DFT results

With DFT (PBEsol), we obtain for GeSiC3 (space group Imm2, #44) (under an applied pressure of 5 GPa) a mean density of states in a window of roughly ±0.2 eV centred on EF of 0.078 states/eV per atom.
Calculations on WIr5 (space group Amm2) (+2.4% biaxial strain in the (100) plane) with OFR2 yield a mean density of states in a window of roughly ±0.2 eV centred on EF of 0.822 states/eV per atom.